Q: What does r2SCAN meta-GGA give for an O atom (bonded to 2 In, 1 Ga and 1 Zn; 3.86 Å from the defect) at an O vacancy (charge 0; the missing O was bonded to 3 In and 1 Zn; nearest metals Zn at 1.7 Å, In at 1.8 Å, In at 2.6 Å, In at 3.1 Å and In at 3.3 Å) in amorphous InGaZnO₄ quenched at 3 K/ps (remark: such values missed their lab check; a learned potential made the glass)?
A: The quadrupole coupling C_Q of ¹⁷O is 4.35 MHz and the field-gradient asymmetry η is 0.69.

Task: estimate the HSE06 on r2SCAN geometries result for an O atom (bonded to 2 In and 1 Ga; 3.74 Å from the defect) at interstitial H (charge -1; as H on metal; nearest metals Zn at 1.7 Å, Zn at 1.8 Å, Ga at 2.2 Å, Zn at 2.9 Å and Zn at 3.1 Å) in amorphous InGaZnO_x (In/Ga/Zn molar ratio 1/1/2) (remark: such values missed their lab check; a learned potential made the glass; usually not the lowest form at this charge; includes a lasting rearrangement of the glass).
Answer: quadrupole coupling C_Q of ¹⁷O 4.61 MHz

Task: estimate the r2SCAN meta-GGA result for an O atom (bonded to 2 In, 1 Ga and 1 Zn; 3.97 Å from the defect) at interstitial H (charge -1; as a hydroxyl; nearest metals Zn at 2.7 Å, Ga at 2.7 Å, Zn at 2.7 Å, In at 2.8 Å and In at 3.0 Å) in amorphous In-Ga-Zn oxide (In:Ga:Zn = 4:2:3) (remark: such values missed their lab check; a learned potential made the glass; metals trap two of the electrons, and in HSE06 such forms are almost never as stable as charge +1; includes a lasting rearrangement of the glass; the sign means little, as η is near 1).
Answer: quadrupole coupling C_Q of ¹⁷O 1.30 MHz and field-gradient asymmetry η 0.91

Q: What does LAK on r2SCAN geometries give for an O atom (bonded to 4 Zn at 1.88 to 2.33 Å) in amorphous InGaZnO_x (In/Ga/Zn molar ratio 1/2/1) (melt-quench model no. 3, without defects) (remark: such values missed their lab check; a learned potential made the glass)?
A: The quadrupole coupling C_Q of ¹⁷O is 2.35 MHz.